| compound | space group | functional | result |
|---|---|---|---|
| RbHI3 | C2/m | r2SCAN+rVV10 | H NQCC (absolute value) 0.066 MHz; position of the highest-frequency peak in the hydrogen NQR spectrum 0.050 MHz |
| Nb₄NiGa | P4/mcc | DFT-r2SCAN | Ni NQCC (absolute value) 23.5 MHz; position of the highest-frequency peak in the nickel NQR spectrum 11.8 MHz; principal component of the electric field gradient at the gallium site 4.92 ×10²¹ V/m²; η_Q(Ga) 0.00; Ga NQCC (absolute value) 20.3 MHz; position of the highest-frequency peak in the gallium NQR spectrum 10.2 MHz |
| TiVZn₂ | P4/mmm | DFT-r2SCAN | V NQCC (absolute value) 0.344 MHz; position of the highest-frequency peak in the vanadium NQR spectrum 0.070 MHz; principal component of the electric field gradient at the zinc site -5.05 ×10²¹ V/m²; η_Q(Zn) 0.19; Zn NQCC (absolute value) 14.9 MHz; position of the highest-frequency peak in the zinc NQR spectrum 4.43 MHz |
| CuMgF₅ | C2/c | DFT-r2SCAN | Mg NQCC (absolute value) 10.5 MHz; position of the highest-frequency peak in the magnesium NQR spectrum 3.15 MHz |
| LaInSnGe | Pmmm | DFT-r2SCAN | In NQCC (absolute value) 147 MHz; position of the highest-frequency peak in the indium NQR spectrum 24.1 MHz; principal component of the electric field gradient at the tin site 17.2 ×10²¹ V/m²; η_Q(Sn) 0.43; principal component of the electric field gradient at the germanium site 14.4 ×10²¹ V/m²; η_Q(Ge) 0.27 |
| Cs₄OIBr | P2₁/m | r2SCAN+rVV10 | I NQCC (absolute value) 66.4 MHz; position of the highest-frequency peak in the iodine NQR spectrum 17.9 MHz; principal component of the electric field gradient at the bromine site -3.20 ×10²¹ V/m²; η_Q(Br) 0.03; Br NQCC (absolute value) 23.9 MHz; position of the highest-frequency peak in the bromine NQR spectrum 12.0 MHz |
| LaCu2Zn9 | I41/amd | DFT-r2SCAN | Cu NQCC (absolute value) 9.83 MHz; position of the highest-frequency peak in the copper NQR spectrum 5.08 MHz |
| C₁₃H₈Br₂O | Ccc2 | r2SCAN+rVV10 | Br NQCC (absolute value) 552 MHz; position of the highest-frequency peak in the bromine NQR spectrum 277 MHz |
| RbCuCdSe₂ | Cmme | r2SCAN+rVV10 | Cu NQCC (absolute value) 52.1 MHz; position of the highest-frequency peak in the copper NQR spectrum 26.6 MHz; principal component of the electric field gradient at the cadmium site 2.95 ×10²¹ V/m²; η_Q(Cd) 0.75; principal component of the electric field gradient at the selenium site 7.02 ×10²¹ V/m²; η_Q(Se) 0.09 |
| CoAsTe | P2₁3 | DFT-r2SCAN | As NQCC (absolute value) 138 MHz; position of the highest-frequency peak in the arsenic NQR spectrum 69.2 MHz; principal component of the electric field gradient at the tellurium site 20.3 ×10²¹ V/m²; η_Q(Te) 0.00 |
| C₆H₈Cl₂N₂Pd | P2/c | r2SCAN+rVV10 | Cl NQCC (absolute value) 31.4 MHz; position of the highest-frequency peak in the chlorine NQR spectrum 15.9 MHz |
| HfCuB | Cmcm | DFT-r2SCAN | Cu NQCC (absolute value) 7.36 MHz; position of the highest-frequency peak in the copper NQR spectrum 4.11 MHz; principal component of the electric field gradient at the boron site 0.34 ×10²¹ V/m²; η_Q(B) 0.40; B NQCC (absolute value) 0.332 MHz; position of the highest-frequency peak in the boron NQR spectrum 0.170 MHz |
| BaV₂F₈ | C2/m | r2SCAN+U | V NQCC (absolute value) 10.8 MHz; position of the highest-frequency peak in the vanadium NQR spectrum 2.29 MHz |
| KSeH | P21/m | r2SCAN+rVV10 | H NQCC (absolute value) 0.122 MHz; position of the highest-frequency peak in the hydrogen NQR spectrum 0.091 MHz; principal component of the electric field gradient at the selenium site 44.9 ×10²¹ V/m²; η_Q(Se) 0.00 |
| SrLa2AlO | P4/mmm | r2SCAN+rVV10 | La NQCC (absolute value) 55.1 MHz; position of the highest-frequency peak in the lanthanum NQR spectrum 11.8 MHz; principal component of the electric field gradient at the aluminum site 0.13 ×10²¹ V/m²; η_Q(Al) 0.00; Al NQCC (absolute value) 0.464 MHz; position of the highest-frequency peak in the aluminum NQR spectrum 0.139 MHz |
| NiRh₃In₄ | I4/mmm | DFT-r2SCAN | In NQCC (absolute value) 42.2 MHz; position of the highest-frequency peak in the indium NQR spectrum 7.03 MHz |
| Ca₃Cu₄Zn₄ | I-43m | DFT-r2SCAN | Cu NQCC (absolute value) 5.56 MHz; position of the highest-frequency peak in the copper NQR spectrum 2.78 MHz; principal component of the electric field gradient at the zinc site -6.34 ×10²¹ V/m²; η_Q(Zn) 0.00; Zn NQCC (absolute value) 18.7 MHz; position of the highest-frequency peak in the zinc NQR spectrum 5.61 MHz |
| BaH₂TeO₂F₄ | Pmn2₁ | DFT-r2SCAN | O NQCC (absolute value) 6.67 MHz; position of the highest-frequency peak in the oxygen NQR spectrum 1.77 MHz |
| CuMgF₆ | R-3 | DFT-r2SCAN | Mg NQCC (absolute value) 7.34 MHz; position of the highest-frequency peak in the magnesium NQR spectrum 2.20 MHz; principal component of the electric field gradient at the fluorine site 25.0 ×10²¹ V/m²; η_Q(F) 0.14 |
| CsPdPuCl6 | P312 | r2SCAN+U | Cl NQCC (absolute value) 17.6 MHz; position of the highest-frequency peak in the chlorine NQR spectrum 9.26 MHz |
| Zr6RuAl2 | P-62m | DFT-r2SCAN | Al NQCC (absolute value) 11.6 MHz; position of the highest-frequency peak in the aluminum NQR spectrum 3.49 MHz |
| ZrTi2Co | P4/mmm | DFT-r2SCAN | Ti NQCC (absolute value) 9.83 MHz; position of the highest-frequency peak in the titanium NQR spectrum 2.11 MHz; principal component of the electric field gradient at the cobalt site -1.77 ×10²¹ V/m²; η_Q(Co) 0.00; Co NQCC (absolute value) 18.0 MHz; position of the highest-frequency peak in the cobalt NQR spectrum 3.85 MHz |
| CsZnI₃ | Cmc2₁ | r2SCAN+rVV10 | Zn NQCC (absolute value) 8.23 MHz; position of the highest-frequency peak in the zinc NQR spectrum 2.41 MHz |
| Ti₂MnRh₂CuAl₂ | P-4m2 | DFT-r2SCAN | Mn NQCC (absolute value) 12.8 MHz; position of the highest-frequency peak in the manganese NQR spectrum 3.85 MHz; principal component of the electric field gradient at the copper site 0.05 ×10²¹ V/m²; η_Q(Cu) 0.00; Cu NQCC (absolute value) 0.254 MHz; position of the highest-frequency peak in the copper NQR spectrum 0.127 MHz |
| C18H17NO3S | P-1 | r2SCAN+rVV10 | S NQCC (absolute value) 40.1 MHz; position of the highest-frequency peak in the sulfur NQR spectrum 21.5 MHz |
| BiCrO₄ | Cmmm | r2SCAN+U | Cr NQCC (absolute value) 10.8 MHz; position of the highest-frequency peak in the chromium NQR spectrum 5.59 MHz |
| Rb₂Hg₃ZnF₁₂ | R-3m | DFT-r2SCAN | Zn NQCC (absolute value) 1.26 MHz; position of the highest-frequency peak in the zinc NQR spectrum 0.378 MHz |
| LaZnAsN | P6₃mc | DFT-r2SCAN | Zn NQCC (absolute value) 20.1 MHz; position of the highest-frequency peak in the zinc NQR spectrum 6.02 MHz; principal component of the electric field gradient at the arsenic site -15.1 ×10²¹ V/m²; η_Q(As) 0.00; As NQCC (absolute value) 113 MHz; position of the highest-frequency peak in the arsenic NQR spectrum 56.6 MHz |
| LaNb₂Os₂ | I4/mmm | DFT-r2SCAN | Nb NQCC (absolute value) 81.2 MHz; position of the highest-frequency peak in the niobium NQR spectrum 13.5 MHz |
| CaRu₂AsP | I4mm | DFT-r2SCAN | Ru NQCC (absolute value) 27.7 MHz; position of the highest-frequency peak in the ruthenium NQR spectrum 7.45 MHz; principal component of the electric field gradient at the arsenic site 6.58 ×10²¹ V/m²; η_Q(As) 0.00; As NQCC (absolute value) 49.5 MHz; position of the highest-frequency peak in the arsenic NQR spectrum 24.7 MHz |
| LiSc₂SnO | P4/mmm | DFT-r2SCAN | O NQCC (absolute value) 0.390 MHz; position of the highest-frequency peak in the oxygen NQR spectrum 0.117 MHz |
| TiNbIrPt | Pmmm | DFT-r2SCAN | Nb NQCC (absolute value) 14.5 MHz; position of the highest-frequency peak in the niobium NQR spectrum 2.32 MHz |